Calculated properties

## Li2GeO3 (Cmc21), (100) surface, 4.8 Å film
DFT (PBEsol) results
avg. NN distance rNN: 1.791 Å
vertical distance between the film's topmost and bottommost nuclei: 3.099 Å
minimum distance between any two atoms: 1.721 Å

## CGe2Sn3(11-20) (P3m1), t_film = 8.3 Å
DFT (PBE) results
avg. NN distance rNN: 2.431 Å
vertical distance between the film's topmost and bottommost nuclei: 7.432 Å
minimum distance between any two atoms: 2.115 Å